First-principles data

BaAgF5 (P-1), hole carriers | r2SCAN with spin–orbit coupling (remark: The undoped crystal's own electrons and holes change the coefficient by 10 μV/K or more up to 10¹⁸ per cm³ at 900 K, and the second set's often at heavier doping and lower temperature too. Those values hang on the gap, and on giving electrons and holes the same relaxation time. r2SCAN usually makes a gap too narrow. HSE06 gives these bands a gap of 2.98 eV) | thermoelectric power (TEP) at 900 K with doping of 1e+18 per cubic centimetre: 749 uV/K | thermoelectric power (TEP) at 900 K with doping of 1e+19 per cubic centimetre: 597 uV/K | thermoelectric power (TEP) at 900 K with doping of 1e+20 per cubic centimetre: 399 uV/K | thermoelectric power (TEP) at 900 K with doping of 1e+21 per cubic centimetre: 196 uV/K
Ca2Bi2O2Se3 (C2/m), electrons | r2SCAN with spin–orbit coupling (remark: The undoped crystal's own electrons and holes change the coefficient by 10 μV/K or more up to 10¹⁹ per cm³ at 900 K, and the second set's often at heavier doping and lower temperature too. Those values hang on the gap, and on giving electrons and holes the same relaxation time. r2SCAN usually makes a gap too narrow. HSE06 gives these bands a gap of 0.97 eV) | thermoelectric power (TEP) at 900 K with doping of 1e+18 per cubic centimetre: -198 uV/K | thermoelectric power (TEP) at 900 K with doping of 1e+19 per cubic centimetre: -505 uV/K | thermoelectric power (TEP) at 900 K with doping of 1e+20 per cubic centimetre: -325 uV/K | thermoelectric power (TEP) at 900 K with doping of 1e+21 per cubic centimetre: -141 uV/K